* Ca1 N14 Si10 [P3m1]: DFT-r2SCAN K0 235 GPa
* C3 Re2 Ta3 [I4/mmm]: DFT-r2SCAN K0 349 GPa
* Ba1 Fe2 O6 Te1 [Cmc2_1]: DFT-r2SCAN K0 99 GPa
* TiFeAl2 [I4/mmm]: DFT-r2SCAN K0 119 GPa